DFT results

Task: estimate the rev-vdW-DF2 result for the surface reaction SiCl₂OCH(CH₃)₂(ads) → SiClOCH(CH₃)₂(ads) + Cl(ads) on C49-TiSi₂(021) with Si termination (lattice parameters a < c < b) (remark: this method missed its lab check; the barrier may be too low, as DFT didn't follow the whole path).
Answer: energy barrier for the surface reaction from the adsorbed initial state 0.34 eV

Q: What does PBE0-D3(BJ)//ωB97X-D3(BJ) give for the gas-phase DEA reaction SiF₃(NH₃) + e⁻ → SiF₂(NH₃) + F⁻ (remark: not checked against measurements)?
A: The thermochemical threshold at 0 K is 1.05 eV.

Task: estimate the r2SCAN+rVV10 result for Hf₀.₅Zr₀.₅O₂:(In,Ta) in the polar Pca2₁ phase, on 6.25% and 6.25% of cation sites respectively (stress-free, one quasi-random Hf14Zr14In2Ta2O64 cell, uniform polarization reversal with the polar and spacer layers swapping roles) (remark: this method missed its lab check; another path to the same state is lower; real films switch at far lower fields).
Answer: intrinsic coercive field from the maximum slope of the switching path, forward 14.1 MV/cm and intrinsic E_c from the steepest slope of the path (backward) 14.6 MV/cm

Q: What does ωB97X-D3(BJ) give for the gas-phase oxidative addition Pt(CH3)2 + CH3OH → PtH(CH3O)(CH3)2?
A: The entropy of reaction at 298 K and 1 bar is -157.0 J/(mol K) and the ΣZPE(products) − ΣZPE(reactants) is 2.3 kJ mol⁻¹.

Task: estimate the DFT-r2SCAN result for an O atom (bonded to 1 In, 2 Ga and 1 Zn; 3.29 Å from the defect) at interstitial H (charge -1; as H on metal; nearest metals Zn at 1.6 Å, In at 2.0 Å, In at 3.3 Å, Ga at 3.4 Å and In at 3.6 Å) in amorphous In-Ga-Zn-O (In:Ga:Zn = 2:2:1) (remark: not checked against measurements; a learned potential made the glass; usually not the lowest form at this charge; includes a lasting rearrangement of the glass; without the cell's charged background, about 0.2 eV higher per unit of positive charge; with the core hole its sign may differ).
Answer: initial-state O 1s core-level shift (CLS) from the mean O binding energy in the defect-free film -0.43 eV and initial-state oxygen 1s core-electron binding energy minus that of the same atom without the defect -0.02 eV

Task: estimate the r2SCAN+rVV10 with PBEsol's Born charges and ε∞ result for Al-doped rutile TiO₂ with 1 Al replacing Ti and 1 interstitial H per 8 formula units (lowest arrangement found, (110) film clamped to the lattice of IrO2, space group P1, the ideal rutile cell's axes a ≤ b, single domain at 0 K and fixed strain) (remark: this method missed its lab check; the cell is polar, so this may be a frozen ferroelectric's response; undoped rutile TiO2 comes out much too soft).
Answer: ΔD/(ε_0 ΔE) normal to the film between E = ±1 MV/cm 91.6, electric-field-induced polarisation at 1 MV/cm along the stiffer of the two film-normal directions 7.33 μC cm⁻² and energy density ∫E dP on charging to 1 MV/cm in the stiffer of the two out-of-plane directions 3.56 J/cm³

Task: estimate the harmonic transition-state theory on RPBE//rev-vdW-DF2 result for the Ni(C₂H₅)Cl + H → NiCl + C₂H₆ reaction with all species adsorbed on Ni(111) (remark: the saddle is only one stage's, and another may be higher; DFT didn't follow the whole path).
Answer: log₁₀(k_1/s⁻¹), forward step, per site with θ = 1 for each adsorbed reactant, T = 200 °C 9.9, log₁₀(k_1/s⁻¹), forward step, per site with θ = 1 for each adsorbed reactant, T = 300 °C 10.5, log₁₀(k_1/s⁻¹), forward step, per site with θ = 1 for each adsorbed reactant, T = 400 °C 11.0 and log10 k_b (s⁻¹ per site, unit coverages) at 300 °C 8.2

Task: estimate the RPBE on rescaled r2SCAN geometries result for a free-standing 1.8 nm thick (110) film of TiN (space group Fm-3m) (12 atomic layers) (remark: not checked against measurements).
Answer: per-atom excess energy E_exc vs. bulk (0 K) 0.159 eV atom⁻¹ and excess energy per unit nominal surface area at 0 K 2.37 J m⁻²

Task: estimate the DFT-r2SCAN result for an In atom (bonded to 5 O at 2.05 to 2.33 Å) in amorphous In-Ga-Zn oxide (In:Ga:Zn = 10:1:1) (defect-free, quenched sample 2) (remark: such values missed their lab check, which had only other elements; a learned potential made the glass).
Answer: ¹¹⁵In quadrupolar coupling constant C_Q -159 MHz and η_Q 0.82

Task: estimate the DD-PBE0 on r2SCAN geometries result for interstitially incorporated Co in amorphous Si₃N₄ (charge +1, Fermi level at mid-gap, mean over cells' lowest sites) (remark: not checked against measurements; a learned potential made the glass; the guest binds to a flaw of the glass in some cells).
Answer: E_sol vs. isolated Co atom -2.61 eV

Task: estimate the transition-state theory on rev-vdW-DF2//r2SCAN+rVV10 result for the reaction P(SiH3)3(g) → P(SiH3)2* + SiH3* (dissociative adsorption) at two bonded surface atoms (bare Si and bare Si) on otherwise H-covered Si(110) (1.25 nm² cell) (remark: r2SCAN+rVV10 missed its lab check on barriers).
Answer: base-10 logarithm of the rate constant (s⁻¹) at 400 °C, with the adsorbed state as the initial state 11.9, base-10 logarithm of the rate constant (s⁻¹) at 600 °C, with the adsorbed state as the initial state 12.1, base-10 logarithm of the rate constant (s⁻¹) at 800 °C, with the adsorbed state as the initial state 12.2 and base-10 logarithm of the rate constant (s⁻¹) at 1000 °C, with the adsorbed state as the initial state 12.3

Task: estimate the HSE06 band edges on the r2SCAN+rVV10 line-up result for ferroelectric orthorhombic (Pca2_1) Hf₀.₅Zr₀.₅O₂(001) sandwiched between short-circuited Rh(001) electrodes (8 cation planes thick, ordered alloy, fcc Rh strained to fit the film, abrupt single-domain model, polarization counted from cubic fluorite) (remark: this method missed its lab check; the electrode is strained by up to 6.2%; an electrode reconstructed).
Answer: electron barrier Φ_e at the interface with negative bound polarization charge 2.68 eV, n-type Schottky barrier with polarisation pointing towards the interface 3.07 eV, p-type Schottky barrier with polarisation pointing away from the interface 3.09 eV and hole barrier height for polarization directed toward the interface 2.70 eV